Simulation summary

Compound & Space group & System & Method & SC transition temperature (electron-doped, 0.1 e⁻/atom) [K] & Anisotropic T_c at a doping of 0.1 electrons per atom [K] & Electron-phonon coupling strength with 0.1 extra electrons per atom & Logarithmic average phonon frequency ω_log at a doping of 0.1 electrons per atom [meV] \\
\hline
Cs3TlI4 & Im-3m & carriers: electrons, per-atom: 0.1 & DFT-PBEsol & 2.3 & 2.5 & 0.97 & 3.0 \\
CdZnSe2 & P3m1 & carriers: electrons, per-atom: 0.1 & DFT-PBEsol & 2.9 & 3.0 & 0.74 & 7.1 \\